Computed values

Calculations on C migration in bulk Rh with DFT-r2SCAN (remark: this method missed its lab check) yield a migration barrier of the interstitial C of 1.61 eV. With RPBE, we obtain for volume diffusion of C in fcc Ag (remark: the same calculation in r2SCAN missed its lab check) a migration barrier of the interstitial C of 0.71 eV. With RPBE, we obtain for C diffusing through the bulk of bcc Mo (remark: the same calculation in r2SCAN missed its lab check) a migration barrier of the interstitial C of 1.24 eV.